DFT results

When a neutral Bi atom on Si's site in bare Si(001)-2×1 in a supercell containing four dimers (1.18 nm² surface cell) is calculated with r2SCAN+rVV10 (remark: this method missed its lab check; includes a rearrangement of the surface), the segregation energy from the ninth to the third atomic layer (under a dimer row), negative if favourable is -0.35 eV and the energy change on moving the atom from the ninth to the fourth layer, beneath a dimer row is -0.44 eV.